Compound & Space group & System & Theory & Remark & Result \\
\hline
TaTiRu$_2$ & P4/mmm & (110) slab, t$_{film}$ = 4.4 Å & DFT-PBEsol & doubtful: it includes the strain energy of another functional's geometry & surface formation energy 2.45 J/m2 \\
ferroelectric LiNbO3 & R3c & neutral Li-on-Nb antisite, 40-atom cell, from the pure elements & DFT-PBEsol & doubtful: it includes the strain energy of another functional's geometry & defect formation energy 12.41 eV \\
Ba$_3$ZrSn$_2$O$_9$ & P$\bar{3}$m1 & neutral Sn vacancy, supercell size: 45 atoms & AM05 & - & net magnetic moment of the simulation cell (spin only) 4 Bohr magnetons; largest single-site spin moment (m$_{max}$) 0.395 Bohr magnetons \\
ZnGePAs & R3m & - & DFT-PBEsol & - & E$_f$ -0.13 eV atom⁻¹ \\